Calculated properties

crystal  method  remark  thermochemical threshold at 0 K [eV]
reaction LuH3(g) + e⁻ → LuH2⁺(g) + H⁻(g) + e⁻  PBE0-D3(BJ)//ωB97X-D3(BJ)  not checked against measurements  8.79
reaction ZrOCl2(g) + e⁻ → ZrOCl(g) + Cl⁻(g)  B2GP-PLYP-D3(BJ)//ωB97X-D3(BJ)  not checked against measurements  1.56